Calculated properties

LDA predicts that a neutral barium vacancy in KBaSb (potassium barium antimonide) (space group #157) (27 atoms per supercell, pure elements as reference) (remark: doubtful: it includes the strain energy of another functional's geometry) has a defect formation enthalpy ΔH$_{f}$ of 2.95 eV. PBEsol predicts that a phosphorus-for-carbon substitution (site 2 of 2) in Si$_{8}$C$_{7}$Ge (space group #216) (sublattice concentration 1/28) (remark: doubtful) has a ΔE$_{sub}$ of 0.47 eV. PET-OMat-S (machine-learned potential) gives Cd$_{4}$HgTe$_{5}$ (cadmium mercury telluride) (space group #8) a formation enthalpy of -0.40 eV per atom. r²SCAN predicts that the (1 0 0) surface plane of SrFeCoSi$_{2}$ (strontium iron cobalt silicide) (space group #119) (5.9 Å thick film) has a density of states N(E) averaged over approximately E$_{F}$ ± 0.2 eV of 0.347 states/eV per atom, an electron spin polarization in an energy window around E$_{F}$ of 15.75 % and a max. atomic spin moment m$_{s}$ of 2.461 μ_B. r2SCAN+D3(BJ)-ATM predicts that I substituting for Se (site 5 of 6) in Ga7AlTe2Se6 (space group P3m1) (1 in 18) (remark: doubtful) has a theoretical maximum bandgap in the neighbourhood of the Fermi energy of 0.741 eV. r²SCAN predicts that a neutral Sb interstitial in La3Sb2S (space group P-3m1) (24-atom cell, from the pure elements) has a defect formation enthalpy ΔH$_{f}$ of 2.05 eV. SCAN predicts that a lead-for-aluminum substitution in intermetallic Ba$_{2}$Mg$_{3}$Al (space group #166) (sublattice concentration 1/4) has a density of states N(E) averaged over approximately E$_{F}$ ± 0.4 eV of 0.755 states/eV per atom. HISS gives Ca$_{3}$MnGa$_{3}$Ge$_{2}$ (calcium manganese gallium germanide) (space group #189) a density of states N(E) averaged over approximately E$_{F}$ ± 0.2 eV of 0.235 states/eV per atom, an electron spin polarization in an energy window around E$_{F}$ of -33.91 % and a max. atomic spin moment m$_{s}$ of 4.435 μ_B. PBEsol gives the (111) face of Rb₂PdI₆ (space group Fm3̄m) (film thickness 12.8 Å) a surface energy per unit area of 0.08 J m-2. r2SCAN+rVV10+SOC gives an aluminum-for-cadmium substitution in Cs$_{2}$Cd$_{2}$AsBi (space group #99) (sublattice concentration 1/8) a ΔE$_{sub}$ of 0.42 eV. r²SCAN gives a neutral arsenic vacancy (site 1 of 3) in GaAl$_{5}$PAs$_{5}$ (space group #146) (calculated in a cell of 24 atoms) a theoretical HOMO-LUMO gap of 0.000 eV. r²SCAN predicts that a neutral Ba vacancy (site 1 of 3) in Ba5AuAg4 (space group P4/mmm) (40-atom cell) has a density of states N(E) averaged over approximately E$_{F}$ ± 0.4 eV of 0.768 states/eV per atom. HSE06 gives an intermetallic Mg$_{3}$ZrPt$_{2}$(1 1 0) slab (space group #26) (7.4 Å thick film) an electron work function of 3.66 eV. PBEsol+D3 predicts that the (010) surface of GaAl4P4As (space group Cm) (5.8 Å film) has a theoretical band gap of 0.40 eV. MACE-MPA-0+D3(BJ) (machine-learned potential) gives BaSiTe$_{3}$ (space group #2) a bulk modulus B of 25 GPa. HSE06 predicts that a neutral nickel vacancy (next to 4 Fe and 8 Ni) in intermetallic Fe$_{4}$Co$_{4}$Ni$_{5}$ (space group #87) (26 atoms per supercell, pure elements as reference) (remark: doubtful: it includes the strain energy of another functional's geometry) has a defect formation enthalpy ΔH$_{f}$ of 1.88 eV. PBEsol predicts that intermetallic VMoNi$_{12}$In$_{2}$ (space group #139) has a density of states N(E) averaged over approximately E$_{F}$ ± 0.4 eV of 0.764 states/eV per atom. r2SCAN+D3(BJ)-ATM+SOC predicts that an intermetallic HfPdAgAl(1 1 0) slab (space group #216) (13.6 Å thick film) has an electron work function of 4.28 eV. r²SCAN gives a zirconium-for-manganese substitution in MnGaGe (manganese gallium germanide) (space group #129) (sublattice concentration 1/8) a ΔE$_{sub}$ of -0.36 eV. r²SCAN predicts that a scandium-for-hafnium substitution (site 2 of 3) in intermetallic Hf$_{5}$Ru$_{6}$Sn (space group #71) (5% Sc-doped) has a density of states N(E) averaged over approximately E$_{F}$ ± 0.4 eV of 0.138 states/eV per atom. MACE-MPA-0 (machine-learned potential) predicts that a nitrogen-for-carbon substitution in MgScZr$_{2}$C (magnesium scandium zirconium carbide) (space group #123) (sublattice concentration 1/6) has a ΔE$_{sub}$ of -2.31 eV. LDA predicts that a sulfur-for-selenium substitution (next to 3 Cd and 1 Zn) in Cd$_{2}$ZnSe$_{3}$ (cadmium zinc selenide) (space group #157) (sublattice concentration 1/18) (remark: doubtful: it includes the strain energy of another functional's geometry) has a ΔE$_{sub}$ of -0.37 eV. OFR2 predicts that Ti3Ta2NbGe4 (space group Amm2) (remark: doubtful: it includes the strain energy of another functional's geometry) has a formation enthalpy of -0.59 eV per atom. PBEsol gives the (010) surface of Y3CoTe (space group P21/m) (7.8 Å film) a mean nearest-neighbor separation of 2.609 Å, a height difference between the highest and lowest nuclei in the film of 6.037 Å and a shortest interatomic distance of 2.271 Å.